* MgCd3Se4 (C2/m, #12), +3% uniaxial strain along [100]: HSE06 length of lattice vector a 13.62 Å, unit cell dimension b 3.952 Å, c 6.857 Å, D_calc 6.202 g/cm^3, mean nearest-neighbour distance 2.797 Å, shortest Cd–X distance (X in the first shell) 2.818 Å
* NbVMo4 (P21/m, #11), +2.4% biaxial strain in the (001) plane, other dimensions held: PET-OMAD-S (machine-learned potential) E(ε) − E(0) 26.35 meV/atom, mean in-plane stress (negative in compression) 10.98 GPa
* In2Ge2O5 (P-3m1): r2SCAN+rVV10 V/N 13.3 Å³/atom
* Tl3Bi3Te5Se (Cm, #8): HSE06 ΔE_f -0.34 eV/atom
* La2Mn3ZnGe4 (P-4m2, #115): SevenNet-l3i5 (machine-learned potential) softest optical mode frequency at q = 0 (negative if unstable) 58.39 1/cm
* Pb7SnS6Se2 (C2/m): GW (G₀W₀@r2SCAN) theoretical bandgap energy 0.52 eV
* PdFeCoNi (Pmmm, #47), at 3 GPa: LAK (remark: doubtful: the run may have ended in a false, metastable or unconverged electronic or spin state) electronic density of states near the Fermi level (within about 0.4 eV) 0.711 states/eV per atom, spin polarization around the Fermi energy -28.74 %, highest spin moment of any atom 3.347 μB
* Cs4Ag2PBi (Amm2, #38): r2SCAN+rVV10 electron band mass 0.42 m_e
* Y3TaO7 (Cmcm, #63), -3% biaxial strain in the (010) plane, other dimensions held: HSE06 theoretical bandgap energy 4.98 eV
* ZnSnBi2 (P4/mmm, #123): LDA (remark: doubtful: it includes the strain energy of another functional's geometry) ΔE_f 0.21 eV/atom
* M'-type LuTaO4, +1% biaxial strain in the (100) plane: mBJ theoretical direct gap E_g,dir 5.613 eV
* BaTi2AlO6 (Cm, #8), -2% uniaxial strain along [001]: r²SCAN net magnetic moment μ 0.10 Bohr magnetons per atom
* PtCu5 (P2/m, #10): HSE06 theoretical bandgap energy 0.00 eV
* Mg2ScWO6 (R3, #146), R3 order with 25% unlike pairs: r²SCAN V/N 10.9 Å³/atom
* RbBe4As3 (P4/mmm, #123): HSE06 theoretical direct gap E_g,dir 1.463 eV, direction-averaged hole mass m_h (harmonic mean) 0.272 m_e
* FrAg2CuSe2 (C2/m, #12): GAM ΔE_f -0.39 eV/atom
* CsUTiTe5 (Pmma, #51), +2.4% biaxial strain in the (001) plane, other dimensions held: GGA-PBEsol (remark: doubtful) E(ε) − E(0) 7.428 meV/atom
* HfCr2N (Cmmm, #65): RPA@r2SCAN ΔE_f -0.49 eV/atom
* AlPTe2Se2 (P1, #1): MS-PBEl V/N 32.4 Å³/atom
* V3Se4Te2 (P3m1, #156), no spin: LDA electronic density of states near the Fermi level (within about 0.4 eV) 0.893 states/eV per atom
* LiAsO2 (P4/nmm, #129): MGGAC electron band mass 0.29 m_e
* TaNbN2 (Imm2), +0.8% biaxial strain in the (001) plane: GGA-PBEsol V/N 10.8 Å³/atom
* LiFeSn2O6 (R3, #146), spins up-up-down: GGA-PBEsol highest spin moment of any atom 3.948 μB, ΔE vs. the FM-start solution -2.707 meV per Fe atom
* HgPt5Pd2 (I4/mmm, #139): r²SCAN theoretical bandgap energy 0.00 eV